{"compound": "Nb5Ti", "space_group": "C2/m", "method": "r²SCAN", "average distance from the Nb site to the atoms in its nearest-neighbour shell [Å]": 3.021}